DFT results

With r2SCAN+rVV10, we obtain for one NO molecule in phosphosilicate glass with one P to eight Si (modelled as Si32P4O74) (at one cell's lowest site, centred 2.89 Å from the nearest atom of the undisturbed glass, closest contact N to O 2.70 Å, at rest) (remark: the glass is a bond-switching model; the search can miss sites where the gas takes an electron or reacts) a harmonic wavenumber of the guest with the glass held still (highest mode) of 1970 cm-1, a harmonic wavenumber of the guest with the glass held still (2nd highest mode) of 210 cm-1, a harmonic wavenumber of the guest with the glass held still (3rd highest mode) of 130 cm-1, a harmonic wavenumber of the guest with the glass held still (4th highest mode) of 110 cm-1, a harmonic wavenumber of the guest with the glass held still (5th highest mode) of 100 cm-1 and a harmonic wavenumber of the guest with the glass held still (6th highest mode) of 60 cm-1. Calculations on the gas-phase dissociative ionization e⁻ + AcOEt → CH3CHOC(O)CH3⁺ + H + 2 e⁻ (parent molecule: ethyl acetate) with PBE0-D3(BJ)//ωB97X-D3(BJ) yield a thermochemical threshold energy at 0 K of 10.67 eV. With HSE06, we obtain for a Hf atom (bonded to 5 O at 1.92 to 2.19 Å; 0.5 Å into the amorphous SiO2 from the SiO2/HfO2 interface nearest the channel's upper face) in a stack of HfO2/SiO2 on Si(001) (model 2) (remark: one small model of the interface) an intrinsic-atomic-orbital (IAO) charge of Hf (ground state) of 1.65 e. With ωB97M-V//ωB97X-D3(BJ), we obtain for the gas-phase dissociative electron attachment e⁻ + Cu(acac)(PF3) → Cu(acac) + PF3⁻ (acac: acetylacetonato) (remark: not checked against measurements) a thermochemical threshold energy at 0 K of 1.68 eV. With r2SCAN+rVV10//rev-vdW-DF2, we obtain for the reaction AlH2(Me-amd)* → AlH(Me-amd)* + H* on Rh(111) (Me-amd: N,N'-dimethylacetamidinate) (remark: the same calculation in rev-vdW-DF2 missed its lab check; the path may not begin at the reactant's pose; no saddle was found on the path; the slab's lower magnetic state isn't used) an energy of the proposed path's top relative to the gas-phase reactant of -4.17 eV. Calculations on the reaction Ir(CH2CHCHCH2)Cp(g) + 9 (CH3)2NNH2(g) → Ir(s) + 9 CH3NCH2(g) + 9 HCN(g) + 29/2 H2(g) with r2SCAN+rVV10//rev-vdW-DF2 (remark: this method missed its lab check, putting depositions too far uphill) yield an electronic reaction energy of 17.27 eV, a reaction free energy with each gas at 1 bar (200 °C) of -2.63 eV, a reaction free energy with each gas at 1 bar (300 °C) of -5.90 eV and a reaction free energy with each gas at 1 bar (400 °C) of -9.22 eV. With CCSD(T)//PBE0-D3(BJ), we obtain for the gas-phase reaction Al(C2H5)2F → AlH(C2H5)F + C2H4 (remark: the same calculation in ωB97M-V missed its lab check on main-group barriers) an activation enthalpy at 298 K (one step) of 145.7 kJ/mol. With r2SCAN on r2SCAN+rVV10 geometries, we obtain for intact adsorbed SiH2 on clean (110) surface of RuAl (adsorbed at an areal density of 1.00/nm²) (remark: at best metastable, as a reacted form is lower) a work function with the adsorbate of 4.93 eV. Calculations on the gas-phase dissociation SnH2(py)⁺ → SnH2⁺ (as loosely held pieces) + pyridine (py: pyridine) with ωB97M-V//ωB97X-D3(BJ) (remark: not checked against measurements) yield a dissociation energy at 0 K of 1.80 eV. With optB88-vdW//r2SCAN+rVV10, we obtain for the reaction O-H* + Hf(MeCp)2Me2 → O-Hf(MeCp)Me2* + MeCpH (Hf(MeCp)2Me2 = dimethylbis(methylcyclopentadienyl)hafnium) at a full inhibitor layer of bis(dimethylamino)dimethylsilane (bound by SiMe2(NMe2)2 + H* → SiC4H12N* + C2H7N; 1.7 per nm²) on amorphous HfO2 film surface with an areal OH density of 6.7/nm² (simulation cell cross-section 1.19 nm²) (remark: not checked against measurements; a higher saddle may lie on the way; a surface atom is drawn up, over an unknown barrier; an unconfirmed saddle; crowded by its periodic images; one patch of a glass that a learned potential made) an activation barrier (from the adsorbed state) of 3.04 eV. With CCSD(T)//ωB97X-D3(BJ), we obtain for the vapor-phase ligand metathesis of B(CH3)3 with BH3 giving BH(CH3)2 and BH2CH3 (remark: not checked against measurements) a reaction enthalpy at 298 K of -1.3 kJ/mol. With harmonic transition-state theory on r2SCAN+rVV10//rev-vdW-DF2, we obtain for the H-transfer step from adsorbed CHNC to the Co(0001) surface, CHNC* → CNC* + H* (remark: the same calculation in rev-vdW-DF2 missed its lab check on barriers) a log10 of the forward rate constant in s⁻¹ (200 °C) of 4.9, a log10 of the forward rate constant in s⁻¹ (300 °C) of 6.3, a log10 of the forward rate constant in s⁻¹ (400 °C) of 7.3 and a log10 of the backward rate constant in s⁻¹ (300 °C, per site at unit coverages) of 7.3. With RPA@PBEsol//r2SCAN+rVV10, we obtain for HfCl4 adsorbed on amorphous InGaZnO4 with 6.9 OH per nm² (coverage 0.86 per nm², intact) (remark: not checked against measurements; one small patch, and a learned potential made the glass; the surface is metastable, as it has a lower form; a bond of the surface opens) an adsorption energy (negative if bound) of -2.63 eV. Calculations on a substrate-free film of 6 cation layers cut parallel to (110) from crystalline TiO2 of the α-PbO2 structure type (Pbcn) (indices based on a 4.5 × 5.5 × 4.9 Å unit cell, bare surfaces) with r2SCAN+rVV10 (remark: not checked against measurements) yield a spacing between cation layers 1 and 2 (counted from the surface, mean of both faces) of 3.474 Å, a spacing between cation layers 2 and 3 (counted from the surface, mean of both faces) of 3.473 Å and a spacing between cation layers 3 and 4 (counted from the surface, mean of both faces) of 3.481 Å. With PBEsol (partly with r2SCAN force constants) + T-matrix and Boltzmann transport, we obtain for scandium on the gallium site in GaN (neutral defects, 1 × 10²⁰ cm⁻³, directionally averaged) (remark: the same calculation in r2SCAN missed its lab check; from a small supercell, whose images affect the defect strongly) a reduction of the lattice thermal conductivity at 300 K of 27 % and an added thermal resistivity at 300 K of 1.6 m K/kW. With DD-RSH-CAM, we obtain for a nickel substitutional in Si (remark: this method missed its lab check on levels) a zero phonon line (electron capture at charge 0) of 0.66 eV, a relaxation energy (electron capture at charge 0) of 0.15 eV, a mean phonon energy (electron capture at charge 0) of 39 meV, a lower bound on the Huang Rhys factor (electron capture at charge 0) of 3.7, a classical barrier to nonradiative capture (electron capture at charge 0) of 0.45 eV and an emission peak if radiative (electron capture at charge 0) of 0.51 eV. With transition-state theory on optB88-vdW//r2SCAN+rVV10, we obtain for the reaction N-H* + Hf(NEtMe)4 → N-Hf(NEtMe)3* + HNEtMe (Hf(NEtMe)4 = tetrakis(ethylmethylamido)hafnium) at a full inhibitor layer of acetic acid (bound by AcOH + NH2* → C2H3O2* + NH3; 4.3 per nm²) on amorphous Si3N4 with 4.3 NH2 and 4.3 NH per nm² (1.16 nm² cell, gas at 10 Pa) (remark: not checked against measurements; crowded by its periodic images; its edge-sharing tetrahedra may be unusually reactive; one patch of a glass that a learned potential made; the slab has a lower form; with estimated vibrations) a Arrhenius activation energy of the reaction from the adsorbed state (250 °C) of 2.03 eV and a log10 of the rate constant of the reaction from the adsorbed state in s⁻¹ (250 °C) of -9.7. With rev-vdW-DF2//r2SCAN+rVV10, we obtain for the reaction O-H* + Ru(tmm)(CO)3 → O-Ru(CO)3(tmm·H)* (Ru(tmm)(CO)3 = tricarbonyl(trimethylenemethane)ruthenium) at a full inhibitor layer of tris(dimethylamino)(methyl)silane (bound by SiMe(NMe2)3 + H* → SiC5H15N2* + C2H7N; 1.4 per nm²) on amorphous SiO2 film surface with an areal OH density of 4.1/nm² (simulation cell cross-section 1.45 nm²) (remark: not checked against measurements; from a constrained structure, not a true saddle; one patch of a glass that a learned potential made; the slab has a lower form) a transition-state energy (relative to the separated reactants) of 0.92 eV, an activation barrier (from the adsorbed state) of 1.52 eV and a shift of the transition-state energy by the inhibitor (inhibited less uninhibited surface, each at its best site) of 0.69 eV. With ωB97M-V without VV10//ωB97X-D3(BJ), we obtain for gaseous SiHClI (name: chloroiodosilyl radical) a dipole moment of 0.89 D. Calculations on a 3-atom Ir cluster on bare C54-TiSi2(001) (energetically lowest form found, including reactive binding to the surface) with PBEsol (remark: the same calculation in r2SCAN+rVV10 missed its lab check; may include a change of the surface itself; it reacts with the surface, and a lower structure may well be missing; the thin slab distorts; the surface is metastable, as it has a lower form) yield a binding energy per atom against isolated adatoms (positive if bound) of -0.40 eV, an energy per atom relative to the bulk metal of -0.50 eV and a binding energy per atom against free atoms (positive if bound) of 8.87 eV. Calculations on monoclinic (P21/c) ZrO2 with Ta on 12.5% of cation sites and N on 6.25% of anion sites (stress-free, Zr28Ta4O60N4 SQS supercell, one configuration) with r2SCAN+rVV10 yield an effective coordination number of N of 3.7 and a mean bond length of N of 2.124 Å. Calculations on I atom elimination from SiF2I upon gas-phase electron capture to leave the SiF2⁻ anion with r2SCAN-D4//ωB97X-D3(BJ) (remark: not checked against measurements) yield a thermochemical threshold energy at 0 K of 1.02 eV. Calculations on CCHOH* + O* -> CCHO* + OH* on Ru (0001) with optB88-vdW//rev-vdW-DF2 (remark: the same calculation in rev-vdW-DF2 missed its lab check; the top lies below the separated reactants or products) yield an activation barrier from the separately adsorbed reactants of 0.42 eV. Calculations on dissociative electron capture by gaseous SiF3Cl to give SiF3 + Cl⁻ with PBE0-D3(BJ)//ωB97X-D3(BJ) (remark: not checked against measurements) yield a thermochemical threshold energy at 0 K of 1.39 eV. Calculations on the aqueous conversion of [Sn(HPO4)(OH)2]²⁻ (trigonal pyramidal, singlet, ligand bound by 1 phosphoryl O, protonated at phosphoryl O) to [Sn(PO4)(OH)]²⁻ (trigonal pyramidal, singlet, ligand bound by 2 phosphoryl O) (balanced by liquid water; ligand, in any protonation state: phosphate) with ωB97M-V/SMD//B3LYP-D4 with no outer waters (remark: not checked against measurements) yield a standard Gibbs energy change at 25 °C of 4.7 kJ/mol. With ωB97X-D3(BJ), we obtain for the gas-phase oxidative addition Rh(Me-amd)(CO)2 + H2 → RhH2(Me-amd)(CO)2 (Me-amd: N,N'-dimethylacetamidinate) an activation entropy at 298 K and 1 bar (from separated reactants, singlet path) of -115.1 J/(mol K) and a zero-point contribution to the activation enthalpy (from separated reactants, singlet path) of 8.1 kJ/mol. Calculations on the O-transfer step from adsorbed MoOF3 to the Mo(321) surface, MoOF3* → MoF3* + O* with optB88-vdW//rev-vdW-DF2 (remark: the same calculation in rev-vdW-DF2 missed its lab check) yield an activation barrier from the adsorbed reactant of 0.62 eV. Calculations on anatase TiO2 co-doped with 1 N substituting for O and 1 interstitial H per 16 formula units (most favorable arrangement found, cell and ions relaxed, space group Pm, axes referred to ideal anatase, a ≤ b) with PBEsol on r2SCAN+rVV10 geometries (remark: not checked against measurements) yield a mean Born effective charge of Ti along a of 6.53 e, a mean Born effective charge of Ti along b of 6.49 e, a mean Born effective charge of Ti along c of 5.68 e, a mean Born effective charge of O along a of -3.34 e, a mean Born effective charge of O along b of -3.20 e and a mean Born effective charge of O along c of -2.86 e. With ωB97M(2)//PBE0-D3(BJ), we obtain for the gas-phase reaction SiF3(OiPr) → SiF3 + OiPr (remark: not checked against measurements) a bond dissociation enthalpy at 298 K of 532.8 kJ/mol. With LAK ΔSCF on r2SCAN geometries, we obtain for an O atom (neighbours Ga at 1.89 Å (which has 3 O), Zn at 1.98 Å (4 O), In at 2.09 Å (5 O); 2.6 Å from the defect) at an O vacancy (charge 0; the missing O was bonded to 2 In and 1 Ga; nearest metals Ga at 1.6 Å, In at 1.7 Å, In at 2.2 Å, Zn at 3.8 Å and In at 3.9 Å) in amorphous oxide with a metal composition of In:Ga:Zn = 2:1:1 (remark: not checked against measurements; a learned potential made the glass) a core-level O 1s binding-energy shift (relative to its element's mean in the defect-free film) of 0.04 eV. Calculations on gaseous As(O)H⁻ (doublet, anion of: hydridooxoarsenic) with ωB97X-D3(BJ) yield a As-O distance of 1.690 Å, a As-H distance of 1.581 Å and a H-As-O angle of 102 degrees. Calculations on nitrogen incorporated in place of oxygen in the amorphous Ga2O3 network (mean across sites) with r2SCAN (remark: a learned potential made the glass; not checked against measurements, and a related check on crystals missed) yield a reaction energy of filling the O vacancy (negative if favourable) (from ½N2, charge 0 when empty and -1 when filled, Fermi level at the conduction band minimum) of -0.68 eV and a reaction energy of filling the O vacancy (negative if favourable) (from ½N2, charge +2 when empty and -1 when filled, Fermi level at the conduction band minimum) of -1.79 eV.